DFT results

tetragonal PdTi2Si2 (space group P4/mbm, #127), (100) surface plane, 6.2 Å film by MACE-MPA-0 (machine-learned potential) => surface energy per unit area 2.0 J m⁻²
IrRh2In3 (space group Cmmm), (010) surface, 13.1 Å film by GGA-PBEsol => electronic density of states near the Fermi level (within about 0.2 eV) 0.530 states/eV per atom
monoclinic AlCo3Si5 (space group C2/c, #15), (110) surface plane, 9.7 Å film by LDA => electronic density of states near the Fermi level (within about 0.2 eV) 0.603 states/eV per atom
monoclinic RaN2 (space group C2/c, #15) by r²SCAN => cell parameter a 7.351 Å, b 4.521 Å, cell length c 7.538 Å, mass density 6.972 g/cm³, ⟨d_NN⟩ 1.733 Å, β (conventional cell) 105.0 degrees
Co3Ni3Cu4 (space group P3m1), Ir substituting for Co (next to 9 Co and 3 Cu), 16.7% Ir by AM05 => electronic density of states near the Fermi level (within about 0.4 eV) 0.907 states/eV per atom, spin polarization around the Fermi energy -40.65 %, net magnetic moment of the simulation cell (spin only) 11.43 Bohr magnetons, highest spin moment of any atom 1.739 Bohr magnetons
monoclinic molybdenum monoboride (space group C2/c, #15), Au_Mo defect, 1 in 14 by MACE-MPA-0 (machine-learned potential) => ΔE_sub 3.5 eV
orthorhombic Sn3Pd6Sr3As2P (space group Fmm2, #42) by SOGGA (remark: doubtful: it includes the strain energy of another functional's geometry) => ΔH_mix relative to SrPd2SnP (I4mm) and SrPd2SnAs (I4mm) -3.373 meV atom⁻¹
hexagonal GaV4MgC2 (space group P-6m2, #187) by HSEsol => electronic density of states near the Fermi level (within about 0.2 eV) 0.382 states/eV per atom
PtSbTe (space group P213), (001) surface, 6.5 Å film by r²SCAN => ⟨d_NN⟩ 2.665 Å, slab thickness between the outermost nuclei 4.923 Å, minimum atomic pair distance r_min 2.634 Å
V2MoFe (space group P4/mmm), Cu substituting for Fe, 1 in 8 by r2SCAN+rVV10 => electronic density of states near the Fermi level (within about 0.4 eV) 0.690 states/eV per atom
Hf3Ta2Ge3 (space group P63/mcm), neutral Hf vacancy, 32-atom cell by r²SCAN => average nearest-neighbor outward relaxation at the defect site -0.029 Å, largest atomic shift in the host crystal 0.139 Å
orthorhombic silicon disulfide (space group Pna21, #33), (110) surface plane, 13.9 Å film by r²SCAN => surface energy per unit area 0.6 J m⁻²
monoclinic Al2LaSr2Ge4 (space group C2/m, #12) by GGA-PBEsol => average volume per atom 23 Å^3/atom
trigonal Ga3PdPt2Mg3 (space group P31m, #157) by OFR2 => electronic density of states near the Fermi level (within about 0.4 eV) 0.329 states/eV per atom
Ti9VSi6 (space group P312), neutral Ti interstitial, 32-atom cell, from the pure elements by HSE (remark: doubtful: it includes the strain energy of another functional's geometry) => E_f 3.0 eV
monoclinic Ge2SbTe4 (space group C2/m, #12) by r²SCAN => average volume per atom 31 Å^3/atom
trigonal InCuSc (space group P31m, #157), neutral V_Cu defect (next to 6 In and 3 Sc), 27-atom cell by HSE => electronic density of states near the Fermi level (within about 0.4 eV) 0.384 states/eV per atom
tetragonal Zr5C2N3 (space group I4/mmm, #139), neutral V_N defect (site 2 of 2), 50-atom cell, from the pure elements by PET-OMat-S (machine-learned potential) => E_f 3.3 eV
orthorhombic ZnNi2Ca2 (space group Immm, #71), (100) surface plane, 4.1 Å film by PBEsol+DMFT => maximum dynamically screened moment of a d shell in the paramagnetic state 0.074 Bohr magnetons, largest instantaneous d-electron local moment 0.858 Bohr magnetons, QP mass enhancement 1.179
monoclinic Tl6SePo2 (space group C2/m, #12) by GGA-PBEsol => minimum atomic pair distance r_min 2.990 Å
W4Ir5Zn (space group P4/mmm), (101) surface, 11.0 Å film by r²SCAN => surface energy per unit area 3.3 J m⁻²
SnTe5, (100) slab, about 11 Å thick, with Se for the outermost Te by GGA-PBEsol => ⟨d_NN⟩ 2.793 Å, thickness between the outermost atoms 8.130 Å, d_NN between a substituted site and the rest of the film 2.673 Å
orthorhombic HfLi2Cs2Se4 (space group C222, #21), neutral Hf_i defect, 36-atom cell by DD-RSH-CAM => calculated widest band gap in the vicinity of the Fermi level 2.431 eV, calculated E_gap (HOMO-LUMO) 1.649 eV
orthorhombic Ir5Ca2B4 (space group Fmmm, #69), neutral V_Ir defect (site 3 of 3), 44-atom cell by r²SCAN => average nearest-neighbor outward relaxation at the defect site 0.006 Å, largest atomic shift in the host crystal 0.123 Å